With HSE06, we obtain for CuPPd (F-43m) an energy of formation of -0.3 eV/atom.

With LDA, we obtain for C2Nb3 (P-3m1) an energy of formation of -0.6 eV/atom.

Calculations on LaAuO3 (Ama2) with LDA yield an energy of formation of -2.3 eV/atom.

Calculations on Hg6SSe2Te3 (P3m1) with PET-OMAD-S (machine-learned potential) yield an energy of formation of -0.1 eV/atom.

Calculations on BiGa3Se4Te2 (Cm) with r2SCAN+rVV10 yield an energy of formation of -0.4 eV/atom.

Calculations on ordered In0.6Al0.4P0.2As0.8 (R3m) with LDA yield an energy of formation of -0.3 eV/atom.

Calculations on Mg2S3Se3Zn4 (P2/m) with r2SCAN+D3(BJ) (remark: doubtful: it includes the strain energy of another functional's geometry) yield an energy of formation of -0.9 eV/atom.

Calculations on Ag4Zn2SnGeS8 (P1) with BEEF-vdW yield an energy of formation of -0.4 eV/atom.

With MS-PBEl, we obtain for HfTe (P63mc) an energy of formation of -0.2 eV/atom.

Calculations on O8P2SrZr (C2/m) with r2SCAN+D3(BJ)-ATM yield an energy of formation of -3.1 eV/atom.

Calculations on ordered BeCl1.5I0.5 (Cm) with rVV10 yield an energy of formation of -1.4 eV/atom.

Calculations on BaPtSi3 (I4mm) with optB86b-vdW yield an energy of formation of -0.7 eV/atom.

With rMS-RPBEl, we obtain for IrGaO4 (I41md) an energy of formation of -0.9 eV/atom.

With vdW-DF3-opt1, we obtain for CuLiPd6Pt4 (I4/mmm) an energy of formation of -0.1 eV/atom.

With MS0, we obtain for Ca3GaN3 (P4/mmm) an energy of formation of -0.7 eV/atom.

Calculations on Ge2HfLaNi2 (P-3m1) with LDA yield an energy of formation of -0.8 eV/atom.